| compound | symmetry | theory | remark | result |
|---|---|---|---|---|
| trigonal LuSnSbO6 | P312 | r²SCAN | - | average QTAIM atomic volume of Lu 12.4 Å^3; average QTAIM atomic volume of Sn 9.8 Å^3; average QTAIM atomic volume of Sb 8.9 Å^3; average QTAIM atomic volume of O 13.9 Å^3 |
| Sr3Ag4In2 | C2/m | r²SCAN | - | L* (CIELAB colour) 86; CIE 1976 a* coordinate -5; CIE b* 2; chroma in the CIE L*a*b* colour space 5 |
| NbSb2 | C2/m | r²SCAN | - | g(E_F) 0.12 per eV per atom |
| CrB-type YbSi | Cmcm | r²SCAN | - | number of 5d electrons per ytterbium atom in filled states 1.8; E_F-referenced center of mass of the occupied Yb 5d partial DOS -3.09 eV; number of 4f electrons per ytterbium atom in filled states 13.7; E_F-referenced center of mass of the occupied Yb 4f partial DOS -0.31 eV; number of 3p electrons per silicon atom in filled states 2.8; E_F-referenced center of mass of the occupied Si 3p partial DOS -2.92 eV |
| hexagonal DyCo(CN)6 (dysprosium hexacyanocobaltate) | P63/mmc | r²SCAN | - | CBM effective mass 2.00 m₀ |
| orthorhombic Sr3Au4Al4 | Immm | r²SCAN | - | heat of formation -0.68 eV per atom |
| tetragonal MnNi2Ga3 | P4/mmm | r²SCAN | metallic, and in good metals electrons carry most of the heat | K/μ 2.44; longitudinal sound velocity v_L 5.04 km/s; shear wave velocity 2.60 km/s; Debye sound velocity v_D 2.91 km/s; Debye temp. 372 K; theoretical minimum κ_L 1.1 W/m·K |
| trigonal Tl3As2F9 | P-3m1 | HSE | - | computed band-gap energy 3.60 eV |
| orthorhombic Y6ZnTe2 | Pnma | r²SCAN+rVV10 | - | mean atoms-in-molecules (AIM) charge on Y 0.95 e; mean atoms-in-molecules (AIM) charge on Zn -2.36 e; mean atoms-in-molecules (AIM) charge on Te -1.68 e |
| PdPt2Cu | Imma | r²SCAN | - | imaginary part of the dielectric constant due to interband transitions at 0.5 eV 127; imaginary part of the dielectric constant due to interband transitions at 0.75 eV 59; imaginary part of the dielectric constant due to interband transitions at 1 eV 37; imaginary part of the dielectric constant due to interband transitions at 1.25 eV 27; imaginary part of the dielectric constant due to interband transitions at 1.5 eV 23; imaginary part of the dielectric constant due to interband transitions at 2 eV 17 |
| orthorhombic Na2MnTe2 | Ibam | r²SCAN+rVV10 | - | heat of formation -0.93 eV per atom |
| tetragonal Pt7InAs2 | I4/mmm | r²SCAN | - | L* (CIELAB colour) 81; CIE 1976 a* coordinate 2; CIE b* 3; chroma in the CIE L*a*b* colour space 4 |
| cubic K2AgPdF6 | Fm-3m | r²SCAN | - | real part of the dielectric function at 633 nm 3.3; ε″(633 nm) 0.50 |
| triclinic Tl2CuCo3F12 | P1 | r²SCAN+U | - | mean atomic volume 15.3 Å³ per atom |
| orthorhombic Tm3Cu4Si4 | Immm | r²SCAN | - | Cu-site V_zz -2.05 ×10²¹ V/m²; η_Q(Cu) 0.62; magnitude of the Cu quadrupole coupling constant 10.9 MHz; position of the highest-frequency peak in the copper NQR spectrum 5.80 MHz |
| orthorhombic LuNiSn4 | Cmmm | r²SCAN | - | stiffness coefficient c11 124 GPa; stiffness coefficient c12 47.9 GPa; stiffness coefficient c13 65.6 GPa; stiffness coefficient c22 113 GPa; stiffness coefficient c23 45.9 GPa; stiffness coefficient c33 115 GPa |